Calculated properties

According to PBE0-D3(BJ)/SMD//B3LYP-D4, acidic Ga–Sb hydrolysis (cluster: Ga(OH)2(H2O)-SbH2, model for: GaSb, etchant: aq. H3O⁺) (explicit solvation by 3 extra waters, 1 molar etchant, hydrolytic mechanism) (remark: this method missed its lab check; includes the metal's uptake of water; the metal may hold too few waters) has a free energy of the pre-reaction complex with respect to the isolated reactants at 25 °C of -19.6 kJ mol⁻¹, a Gibbs energy of the first transition state relative to the separated reactants (3 H transfers, 25 °C) of 68.4 kJ/mol, a Gibbs energy of the reaction intermediate referenced to the infinitely separated reactants (bond still intact, nothing newly coordinated to the metal except water, 25 °C) of 31.0 kJ mol⁻¹, a Gibbs energy of the second transition state relative to the separated reactants (Ga-O forms and Ga-Sb breaks, 25 °C) of 49.3 kJ/mol and a relative free energy of the product complex (PC) at 25 °C, with the sum of the isolated reactants set to zero of 15.0 kJ mol⁻¹. According to r2SCAN-D4/SMD//B3LYP-D4, HF-induced splitting of Si(OH)2F-OSiH3 (SiO2 model cluster) at its Si–O bond under aqueous conditions (no further explicit waters, etchant at 1 mol/L, associative path) (remark: this method missed its lab check) has a free energy of the pre-reaction complex with respect to the isolated reactants at 25 °C of 7.3 kJ mol⁻¹, a Gibbs free energy of the first transition state (Si-F bond formation and H transfer) relative to the separated reactants at 25 °C of 82.9 kJ mol⁻¹, a ΔG(INT1, adduct) at 25 °C relative to separated reactants of -1.6 kJ mol⁻¹, a Gibbs energy ΔG of transition state 2 (transfer of hydrogen) relative to the infinitely separated reactants at 25 °C of 83.1 kJ mol⁻¹, a relative Gibbs energy of the adduct INT2 (25 °C, separated reactants as zero) of 20.1 kJ mol⁻¹ and a relative free energy of the product complex (PC) at 25 °C, with the sum of the isolated reactants set to zero of -7.0 kJ mol⁻¹. According to DLPNO-CCSD(T)/CBS//B3LYP-D4 plus ωB97M-V/SMD solvation, the aqueous cleavage of the Si-Si bond of Si(SiH3)F2-SiH3 (a cluster model of silicon) by water (helped by NH3) (3 further explicit waters, etchant at 1 mol/L, associative path) (remark: this method missed its lab check) has a free energy of the pre-reaction complex with respect to the isolated reactants at 25 °C of 25.9 kJ mol⁻¹, a Gibbs free energy of the first transition state (Si-O bond formation and 2 H transfers) relative to the separated reactants at 25 °C of 47.6 kJ mol⁻¹, a ΔG(separated reactants → intermediate adduct) at 25 °C of -7.1 kJ mol⁻¹, a TS2 free energy referenced to the infinitely separated reactants (Si–Si bond rupture and H transfer, 25 °C) of 39.0 kJ mol⁻¹ and a relative free energy of the product complex (PC) at 25 °C, with the sum of the isolated reactants set to zero of -120.5 kJ mol⁻¹. According to ωB97M-V/C-PCM//B3LYP-D4, Ge-Sn bond breaking by H2O in the water-solvated Ge(OH)3-SnH3 cluster model of GeSn (model with 3 extra explicit waters, reacting associatively in pure water) (remark: this method missed its lab check) has a free energy of the pre-reaction complex with respect to the isolated reactants at 25 °C of 11.7 kJ mol⁻¹, a ΔG(INT1, adduct) at 25 °C relative to separated reactants of 91.2 kJ mol⁻¹, a ΔG of TS2 vs. separated reactants (Ge–Sn cleavage, 25 °C) of 126.0 kJ mol⁻¹, a relative free energy of the bond-cleaved second intermediate bearing a new group on its center (25 °C, sum of isolated reactants set to zero) of 128.3 kJ mol⁻¹, a TS3 free energy referenced to the free reactants (H transfer, 25 °C) of 135.1 kJ mol⁻¹ and a relative free energy of the product complex (PC) at 25 °C, with the sum of the isolated reactants set to zero of 30.6 kJ mol⁻¹. According to PBE0-D3(BJ)/SMD//B3LYP-D4, the aqueous cleavage of the Ge-O bond of Ge(OH)3-OGe(OH)3 (a cluster model of GeO2) by HF (3 further explicit waters, etchant at 1 mol/L, associative path) (remark: this method missed its lab check) has a free energy of the pre-reaction complex with respect to the isolated reactants at 25 °C of 3.0 kJ mol⁻¹, a G(TS1) − G(separated reactants) for Ge–F formation at 25 °C of 30.7 kJ mol⁻¹, a ΔG(INT1, adduct) at 25 °C relative to separated reactants of 20.0 kJ mol⁻¹, a relative Gibbs energy of the adduct INT2 (25 °C, separated reactants as zero) of 12.0 kJ mol⁻¹, a G_rel of the 3rd TS (Ge-O bond-breaking step, T = 25 °C, zero at isolated reactants) of 23.2 kJ mol⁻¹ and a relative free energy of the product complex (PC) at 25 °C, with the sum of the isolated reactants set to zero of 6.0 kJ mol⁻¹. According to ωB97M-V/SMD//B3LYP-D4, the aqueous cleavage of the Sn-O bond of Sn(CH3)(OH)2-OSn(OH)2CH3 (a cluster model of a tin-oxo resist) by HF with H3O⁺ (route starting with metal binding of the new group, in 1 M pre-associated etchant with 3 extra explicit solvent waters) (remark: this method missed its lab check; includes the metal's uptake of water; the metal may hold too few waters; forms with a further bridge, which can be much lower, were left out) has a free energy of the pre-reaction complex with respect to the isolated reactants at 25 °C of -56.4 kJ mol⁻¹, a G(TS1) − G(separated reactants) for Sn–F formation at 25 °C of -21.5 kJ mol⁻¹, a relative free energy of the pre-cleavage intermediate carrying a new non-aqua ligand on the metal (25 °C, sum of isolated reactants set to zero) of -84.6 kJ mol⁻¹, a ΔG of TS2 vs. separated reactants (Sn–O cleavage, 25 °C) of -39.2 kJ mol⁻¹ and a relative free energy of the product complex (PC) at 25 °C, with the sum of the isolated reactants set to zero of -53.5 kJ mol⁻¹. According to ωB97M-V/SMD//B3LYP-D4, the cleavage of the Si–N bond by aqueous OH⁻ in the Si(OH)3-NHBH2 cluster model of SiBN (3 extra explicit H2O, [etchant] = 1 M, associative pathway) (remark: this method missed its lab check) has a free energy of the pre-reaction complex with respect to the isolated reactants at 25 °C of -13.4 kJ mol⁻¹, a G(TS1) − G(separated reactants) for Si–O formation at 25 °C of 42.5 kJ mol⁻¹, a ΔG(separated reactants → intermediate adduct) at 25 °C of 13.7 kJ mol⁻¹, a ΔG(TS2, Si–N cleavage + H transfer) vs. separated reactants at 25 °C of 55.4 kJ mol⁻¹ and a relative free energy of the product complex (PC) at 25 °C, with the sum of the isolated reactants set to zero of -56.8 kJ mol⁻¹. At the LC-ωPBE-D3(BJ)/SMD//B3LYP-D4 level, Si-N bond breaking in silicon nitride (modeled by the cluster Si(OH)3-NH2) by H2O with assistance from F⁻ in aqueous solution (3 extra explicit H2O, [etchant] = 1 M, associative pathway) (remark: this method missed its lab check) shows a free energy of the pre-reaction complex with respect to the isolated reactants at 25 °C of 14.2 kJ mol⁻¹, a G(TS1) − G(separated reactants) for Si–O formation at 25 °C of 53.4 kJ mol⁻¹, a ΔG(separated reactants → intermediate adduct) at 25 °C of 48.1 kJ mol⁻¹, a ΔG(TS2, Si–N cleavage + H transfer) vs. separated reactants at 25 °C of 62.9 kJ mol⁻¹ and a relative free energy of the product complex (PC) at 25 °C, with the sum of the isolated reactants set to zero of -31.3 kJ mol⁻¹.